Simulation summary

Calculations on Al₂BP₃ (#156) (lattice parameters set to Ga₂BP₃ values) with DFT (PBEsol) yield a calculated smallest direct gap of 1.200 eV. With DFT (PBEsol), we obtain for CoPt₂PdSi₄ (#6) a volume per atom of 13.9 Å³ per atom. Calculations on B₂NP (#156) with PET-OMat-S (machine-learned potential) yield a G_Hill of 178.7 GPa, a Hill-averaged Young's modulus of 417.5 GPa, a second-order elastic constant C11 of 423.6 GPa, a second-order elastic constant C12 of 78.51 GPa, a second-order elastic constant C13 of 75.19 GPa and a second-order elastic constant C33 of 604.2 GPa. Calculations on Ni₂PdSn (#216) (lattice parameters set to Ni₂CuSn values) with WC yield a total magnetic moment per atom of 0.00 μB/atom. Calculations on MgSn₂ZnO₄ (#99) with r²SCAN+D3(BJ) yield an average electron effective mass of 0.37 m_0. Calculations on CoSO4 (Cmcm) (at 3 GPa) with DFT (PBE) (remark: without LO-TO splitting) yield an ω_max(Γ) of 1153 cm-1. With DFT (PBE), we obtain for ScInAl4N6 (Cm) (-1.5% biaxial strain in the (001) plane) a volume per atom of 11.7 Å³ per atom. With PBEsol+D3(BJ), we obtain for NaLiTe₂ (#194) (remark: doubtful) a density of electronic states g(E) within roughly 0.2 eV on either side of the Fermi level of 0.062 states/eV per atom. Calculations on Ge5Si9 (R3m) with GFN1-xTB (tight binding) yield a calculated bandgap energy of 0.33 eV. Calculations on CaHgGeSe3 (P-6) with MACE-MPA-0 (machine-learned potential) yield a formation energy from the elements of -0.59 eV atom⁻¹. With optB88-vdW, we obtain for Sn₄Ge₇Si (#156) ((0001) in-plane biaxial strain of -0.8%) a calculated bandgap energy of 0.00 eV. With revPBE, we obtain for a two-dimensional structure of SnTe an ionization potential (IP) of 4.15 eV.